First-principles data

When orthorhombic ordered MnCoGe₀.₅Si₀.₅ (Pmc2₁) (transition: Curie) is calculated with r2SCAN linear response, Monte Carlo, the Curie temperature by linear response is 639 K.